Computed values

When the point defect Fe$_{C}$ in 3C-SiC (charge +1, 1 unpaired electron, Fe relaxed off the site, like an interstitial beside a vacancy, no free-carrier scattering) is calculated with PBEsol (partly with r²SCAN force constants) + T-matrix and Boltzmann transport (remark: the same calculation in r2SCAN missed its lab check on dopants that give free carriers; the defect's scattering is probably a little low; leaves out scattering by the defect's spin or reorientation; may not be converged in the phonon mesh; from a small supercell, whose images affect the defect strongly; rough, as it relaxed to another structure than r2SCAN's; that move may be an artifact of one k-point; sensitive to a small gap between the defect's levels), the threshold defect concentration (lowering the lattice thermal conductivity at 300 K by 10%) is 1.7e+18 cm⁻³ and the threshold defect concentration (lowering the lattice thermal conductivity at 300 K by 50%) is 2.9e+19 cm⁻³.